When Bi replacing Se in Br1 Co1 Se1 (P-1) (1 out of 12) is calculated with r2SCAN+rVV10, the cell spin magnetic moment is 1 μB and the largest on-site spin moment is 0.603 μB. We ran GGA-PBEsol on Ge replacing As in As1 P1 Si1 Zn1 (I212121) (1 out of 8) (remark: doubtful) and found that its cell spin magnetic moment is 0.182 μB and its largest on-site spin moment is 0.037 μB. We ran GGA-PBEsol on Co replacing Ga in Ga1 Mg2 N4 Sb1 (Pmn21) (1 out of 4) and found that its cell spin magnetic moment is 4 μB and its largest on-site spin moment is 2.516 μB. When Cu replacing Ge in Ge1 S2 (I-42d) (1 out of 10) is calculated with r²SCAN, the cell spin magnetic moment is 0.999 μB and the largest on-site spin moment is 0.130 μB. When Pb replacing Al (next to 4 Cu) in Al5 Co1 Cu3 (C2) (1 out of 20) is calculated with GGA-PBEsol (remark: doubtful), the cell spin magnetic moment is 3.73 μB. We ran r2SCAN+D3(BJ)-ATM on Ga substituting for Nb in InNbO4 (P2/c) (1 in 4) and found that its cell spin magnetic moment is 2 μB and its largest on-site spin moment is 0.763 μB. We ran AM05 on N replacing O (next to 1 W) in O3 W1 (P63cm) (1 out of 18) and found that its cell spin magnetic moment is 1 μB and its largest on-site spin moment is 0.670 μB. When Br replacing Te in O1 Sr2 Te1 (Cmcm) (1 out of 8) is calculated with r2SCAN+D4 (remark: doubtful), the cell spin magnetic moment is 0.325 μB and the largest on-site spin moment is 0.005 μB. We ran r²SCAN on Sb replacing Te in Cs1 Rb1 Se1 Te1 (P3m1) (1 out of 9) and found that its cell spin magnetic moment is 1 μB and its largest on-site spin moment is 0.284 μB. When vanadium replacing Hf (next to 2 S and 4 Se) in a sheet of Hf2 S7 Se3 Zr3 (1 out of 4) is calculated with GGA-PBEsol (remark: doubtful: the cell isn't fully relaxed), the cell spin magnetic moment is 1 μB and the largest on-site spin moment is 0.964 μB. When Ir replacing Zn (site 1 of 8) in S1 Zn1 (P3m1) (dopant: Ir, 3.12%) is calculated with GGA-PBEsol (remark: doubtful: the moment doesn't fit the electron count, so bands are partly filled on this k-mesh), the cell spin magnetic moment is 1.222 μB and the largest on-site spin moment is 0.544 μB. We ran r²SCAN on a neutral Pd vacancy defect in Br6 Cs2 Hg1 Pd1 (I4/mmm) (simulation box of 40 atoms) and found that its cell spin magnetic moment is 2 μB and its largest on-site spin moment is 0.550 μB. We ran r²SCAN on Cd replacing Cu in Cu1 F6 Na1 Rb2 (Fm-3m) (1 out of 4) and found that its cell spin magnetic moment is 5.003 μB and its largest on-site spin moment is 1.141 μB. When Zn replacing In in 3R-CuInO2 (1 out of 7) is calculated with DFT-LDA, the cell spin magnetic moment is 1 μB and the largest on-site spin moment is 0.122 μB. When Al11 N12 Na1 (R3) (far configuration) is calculated with HISS (remark: doubtful: the cell, or its vacuum, may be too small for this result), the cell spin magnetic moment is 2 μB. When a neutral B vacancy defect (site 1 of 3) in B4 U1 W1 (Cmmm) (simulation box of 24 atoms) is calculated with GGA-PBEsol (remark: doubtful), the cell spin magnetic moment is 2.119 μB.